formula  space group  theory  equilibrium volume V0 from ML force field relaxation only (no DFT relaxation) [Å3/atom]  formation energy from a machine-learning potential on its own relaxed structure without DFT relaxation [eV/atom]  energy relative to competing phases from a machine-learning potential, on a geometry optimized with the potential but not with DFT [meV atom⁻¹]
H1 La1 Re1 Si1  P4/nmm, #129  a learned potential, on a structure that the potential relaxed and DFT didn't  16.85  -0.516  89